{"compound": "PdPtSi2(100)", "space_group": "Pmn2_1, no. 31", "system": "film thickness 5.3 Å", "method": "GGA-PBE", "vacuum work function [eV]": 4.67}
{"compound": "phenacite-type germanium nitride(0001)", "system": "film thickness 4.6 Å", "method": "PBE+D3(BJ)", "theoretical minimum direct band gap [eV]": 0.431}
{"compound": "NiFeB2(100)", "space_group": "Pmn2_1, no. 31", "system": "film thickness 7.7 Å", "method": "GGA-PBE", "remark": "doubtful", "DOS near EF (about ±0.2 eV) [states/eV per atom]": 0.508}
{"compound": "HfTi3", "space_group": "Pmmm", "method": "GGA-PBE", "length of lattice vector a [angstrom]": 3.008, "length of lattice vector b [angstrom]": 4.081, "c-axis lattice parameter [angstrom]": 6.060, "density [g cm⁻³]": 7.189, "average nearest-neighbor distance [angstrom]": 2.883, "separation of the closest pair of atoms [angstrom]": 2.813}